DFT results

the potassium–ruthenium neutral-atom pair in isolation (lowest-lying state found, measured from the free-atom dissociation limit) was studied in scalar-relativistic LDA (remark: not checked against measurements), where its interaction potential at an internuclear distance of 1.2 Å equals 43.46 eV, its interaction potential at an internuclear distance of 1.3 Å equals 27.29 eV, its interaction potential at an internuclear distance of 1.4 Å equals 16.61 eV, its interaction potential at an internuclear distance of 1.5 Å equals 9.425 eV, its interaction potential at an internuclear distance of 1.6 Å equals 4.861 eV and its interaction potential at an internuclear distance of 1.8 Å equals 0.436 eV.
the silicon–tin neutral-atom pair in isolation (lowest-lying state found, measured from the free-atom dissociation limit) was studied in scalar-relativistic Hartree-Fock (remark: not checked against measurements), where its interaction potential at an internuclear distance of 0.25 Å equals 7550.7 eV, its interaction potential at an internuclear distance of 0.3 Å equals 5032.2 eV, its interaction potential at an internuclear distance of 0.35 Å equals 3502.0 eV, its interaction potential at an internuclear distance of 0.4 Å equals 2467.2 eV, its interaction potential at an internuclear distance of 0.5 Å equals 1316.3 eV and its interaction potential at an internuclear distance of 0.6 Å equals 773.4 eV.
the niobium–hafnium neutral-atom pair in isolation (lowest-lying state found, measured from the free-atom dissociation limit) was studied in scalar-relativistic PBE0 (remark: not checked against measurements; lacks spin-orbit coupling, which matters here), where its interaction potential at an internuclear distance of 1.8 Å equals 0.304 eV, its interaction potential at an internuclear distance of 2 Å equals -2.187 eV and its interaction potential at an internuclear distance of 2.2 Å equals -2.663 eV.
the nitrogen–phosphorus neutral-atom pair in isolation (lowest-lying state found, measured from the free-atom dissociation limit) was studied in scalar-relativistic PBE0 (remark: not checked against measurements), where its interaction potential at an internuclear distance of 0.1 Å equals 7976.2 eV, its interaction potential at an internuclear distance of 0.125 Å equals 5606.2 eV, its interaction potential at an internuclear distance of 0.15 Å equals 4150.1 eV, its interaction potential at an internuclear distance of 0.2 Å equals 2514.2 eV, its interaction potential at an internuclear distance of 0.25 Å equals 1630.3 eV and its interaction potential at an internuclear distance of 0.3 Å equals 1092.2 eV.
Within scalar-relativistic ωB97M-V, the scandium–gold neutral-atom pair in isolation (lowest-lying state found, measured from the free-atom dissociation limit) (remark: not checked against measurements) is found to have an interaction potential at an internuclear distance of 1.3 Å of 40.34 eV, an interaction potential at an internuclear distance of 1.4 Å of 26.01 eV, an interaction potential at an internuclear distance of 1.5 Å of 16.55 eV, an interaction potential at an internuclear distance of 1.6 Å of 10.39 eV, an interaction potential at an internuclear distance of 1.8 Å of 3.262 eV and an interaction potential at an internuclear distance of 2 Å of -0.012 eV.
Within scalar-relativistic CCSD(T), the iron–cobalt neutral-atom pair in isolation (lowest-lying state found, measured from the free-atom dissociation limit) (remark: not checked against measurements; less sure, as one determinant describes the pair poorly) is found to have an interaction potential at an internuclear distance of 0.8 Å of 180.3 eV, an interaction potential at an internuclear distance of 1.5 Å of 4.035 eV, an interaction potential at an internuclear distance of 1.6 Å of 1.800 eV and an interaction potential at an internuclear distance of 1.8 Å of 0.028 eV.
Within scalar-relativistic MP2, the aluminum–rhodium neutral-atom pair in isolation (lowest-lying state found, measured from the free-atom dissociation limit) (remark: not checked against measurements) is found to have an interaction potential at an internuclear distance of 0.5 Å of 1110.4 eV, an interaction potential at an internuclear distance of 0.6 Å of 630.7 eV, an interaction potential at an internuclear distance of 0.7 Å of 381.1 eV, an interaction potential at an internuclear distance of 0.8 Å of 238.6 eV, an interaction potential at an internuclear distance of 0.9 Å of 150.6 eV and an interaction potential at an internuclear distance of 1 Å of 93.79 eV.
Within scalar-relativistic r²SCAN, the copper–barium neutral-atom pair in isolation (lowest-lying state found, measured from the free-atom dissociation limit) (remark: not checked against measurements) is found to have an interaction potential at an internuclear distance of 0.3 Å of 9643.1 eV, an interaction potential at an internuclear distance of 0.35 Å of 6488.4 eV, an interaction potential at an internuclear distance of 0.4 Å of 4547.4 eV, an interaction potential at an internuclear distance of 0.45 Å of 3194.3 eV, an interaction potential at an internuclear distance of 0.5 Å of 2283.9 eV and an interaction potential at an internuclear distance of 0.6 Å of 1258.6 eV.
the nickel–krypton neutral-atom pair in isolation (lowest-lying state found, measured from the free-atom dissociation limit) was studied in scalar-relativistic MP2 (remark: not checked against measurements), where its interaction potential at an internuclear distance of 0.35 Å equals 4490.5 eV, its interaction potential at an internuclear distance of 0.4 Å equals 3090.0 eV, its interaction potential at an internuclear distance of 0.45 Å equals 2216.1 eV, its interaction potential at an internuclear distance of 0.5 Å equals 1620.6 eV, its interaction potential at an internuclear distance of 0.6 Å equals 904.4 eV and its interaction potential at an internuclear distance of 0.7 Å equals 528.5 eV.
the neon–krypton neutral-atom pair in isolation (lowest-lying state found, measured from the free-atom dissociation limit) was studied in scalar-relativistic MP2 (remark: the same calculation in r2SCAN missed its lab check on noble gases' repulsion below 80 eV), where its interaction potential at an internuclear distance of 1 Å equals 64.71 eV, its interaction potential at an internuclear distance of 1.1 Å equals 44.47 eV, its interaction potential at an internuclear distance of 1.2 Å equals 31.89 eV, its interaction potential at an internuclear distance of 1.3 Å equals 23.42 eV, its interaction potential at an internuclear distance of 1.4 Å equals 17.23 eV and its interaction potential at an internuclear distance of 1.5 Å equals 12.54 eV.
Within scalar-relativistic r²SCAN, the carbon–osmium neutral-atom pair in isolation (lowest-lying state found, measured from the free-atom dissociation limit) (remark: not checked against measurements; lacks spin-orbit coupling, which matters here) is found to have an interaction potential at an internuclear distance of 0.8 Å of 122.7 eV, an interaction potential at an internuclear distance of 0.9 Å of 68.04 eV, an interaction potential at an internuclear distance of 1 Å of 36.48 eV, an interaction potential at an internuclear distance of 1.1 Å of 17.61 eV, an interaction potential at an internuclear distance of 1.2 Å of 6.359 eV and an interaction potential at an internuclear distance of 1.3 Å of -0.282 eV.
an isolated pair of neutral Fe and Pd atoms (lowest electronic state found, relative to the separate atoms) was studied in scalar-relativistic MP2 (remark: not checked against measurements), where its interaction potential at an internuclear distance of 1.8 Å equals 0.692 eV and its interaction potential at an internuclear distance of 2 Å equals -1.100 eV.
the sodium–scandium neutral-atom pair in isolation (lowest-lying state found, measured from the free-atom dissociation limit) was studied in scalar-relativistic r²SCAN (remark: not checked against measurements), where its interaction potential at an internuclear distance of 1.5 Å equals 8.893 eV, its interaction potential at an internuclear distance of 1.6 Å equals 6.106 eV, its interaction potential at an internuclear distance of 1.8 Å equals 2.992 eV, its interaction potential at an internuclear distance of 2 Å equals 1.468 eV, its interaction potential at an internuclear distance of 2.2 Å equals 0.628 eV and its interaction potential at an internuclear distance of 2.4 Å equals 0.145 eV.
the phosphorus–iodine neutral-atom pair in isolation (lowest-lying state found, measured from the free-atom dissociation limit) was studied in scalar-relativistic ωB97M-V (remark: not checked against measurements), where its interaction potential at an internuclear distance of 2 Å equals -0.838 eV and its interaction potential at an internuclear distance of 2.2 Å equals -2.182 eV.
the germanium–technetium neutral-atom pair in isolation (lowest-lying state found, measured from the free-atom dissociation limit) was studied in scalar-relativistic MP2 (remark: not checked against measurements; less sure, as one determinant describes the pair poorly), where its interaction potential at an internuclear distance of 1.2 Å equals 60.60 eV.
Within scalar-relativistic Hartree-Fock, the neon–hafnium neutral-atom pair in isolation (lowest-lying state found, measured from the free-atom dissociation limit) (remark: not checked against measurements) is found to have an interaction potential at an internuclear distance of 0.6 Å of 573.2 eV and an interaction potential at an internuclear distance of 0.7 Å of 324.8 eV.
Within scalar-relativistic CCSD(T), an isolated pair of neutral N and Pb atoms (lowest electronic state found, relative to the separate atoms) (remark: not checked against measurements; lacks spin-orbit coupling, which matters here; less sure, as one determinant describes the pair poorly) is found to have an interaction potential at an internuclear distance of 2 Å of -2.060 eV.
the boron–arsenic neutral-atom pair in isolation (lowest-lying state found, measured from the free-atom dissociation limit) was studied in scalar-relativistic LDA (remark: not checked against measurements), where its interaction potential at an internuclear distance of 0.1 Å equals 11464.2 eV, its interaction potential at an internuclear distance of 0.125 Å equals 7935.8 eV, its interaction potential at an internuclear distance of 0.15 Å equals 5728.8 eV, its interaction potential at an internuclear distance of 0.2 Å equals 3253.5 eV, its interaction potential at an internuclear distance of 0.25 Å equals 2028.6 eV and its interaction potential at an internuclear distance of 0.3 Å equals 1364.7 eV.
Within scalar-relativistic PBE0, an isolated pair of neutral Ti and Mn atoms (lowest electronic state found, relative to the separate atoms) (remark: not checked against measurements) is found to have an interaction potential at an internuclear distance of 1.8 Å of -0.218 eV.
Within scalar-relativistic CCSD(T), an isolated pair of neutral Mg and Cl atoms (lowest electronic state found, relative to the separate atoms) (remark: not checked against measurements) is found to have an interaction potential at an internuclear distance of 1.5 Å of 5.466 eV, an interaction potential at an internuclear distance of 1.6 Å of 2.116 eV, an interaction potential at an internuclear distance of 1.8 Å of -1.516 eV and an interaction potential at an internuclear distance of 2 Å of -2.874 eV.
a pair of neutral V atoms in vacuum (lowest-lying state found, measured from the free-atom dissociation limit) was studied in scalar-relativistic Hartree-Fock (remark: not checked against measurements), where its interaction potential at an internuclear distance of 0.5 Å equals 1004.5 eV, its interaction potential at an internuclear distance of 0.6 Å equals 532.9 eV, its interaction potential at an internuclear distance of 0.7 Å equals 287.5 eV, its interaction potential at an internuclear distance of 0.8 Å equals 164.5 eV, its interaction potential at an internuclear distance of 0.9 Å equals 98.13 eV and its interaction potential at an internuclear distance of 1 Å equals 61.33 eV.
the magnesium–platinum neutral-atom pair in isolation (lowest-lying state found, measured from the free-atom dissociation limit) was studied in scalar-relativistic PBE0 (remark: not checked against measurements; lacks spin-orbit coupling, which matters here), where its interaction potential at an internuclear distance of 1.5 Å equals 10.32 eV, its interaction potential at an internuclear distance of 1.6 Å equals 5.739 eV, its interaction potential at an internuclear distance of 1.8 Å equals 0.740 eV, its interaction potential at an internuclear distance of 2 Å equals -1.295 eV and its interaction potential at an internuclear distance of 2.2 Å equals -1.924 eV.
a pair of neutral Na atoms in vacuum (lowest-lying state found, measured from the free-atom dissociation limit) was studied in scalar-relativistic r²SCAN (remark: not checked against measurements), where its interaction potential at an internuclear distance of 0.8 Å equals 92.29 eV, its interaction potential at an internuclear distance of 0.9 Å equals 56.39 eV, its interaction potential at an internuclear distance of 1 Å equals 34.41 eV, its interaction potential at an internuclear distance of 1.1 Å equals 21.31 eV, its interaction potential at an internuclear distance of 1.2 Å equals 13.48 eV and its interaction potential at an internuclear distance of 1.3 Å equals 8.742 eV.
Within scalar-relativistic LDA, an isolated pair of neutral Ar and Bi atoms (lowest electronic state found, relative to the separate atoms) (remark: not checked against measurements; lacks spin-orbit coupling, which matters here) is found to have an interaction potential at an internuclear distance of 2.8 Å of 0.415 eV, an interaction potential at an internuclear distance of 3 Å of 0.169 eV, an interaction potential at an internuclear distance of 3.25 Å of 0.026 eV, an interaction potential at an internuclear distance of 3.5 Å of -0.027 eV and an interaction potential at an internuclear distance of 3.75 Å of -0.042 eV.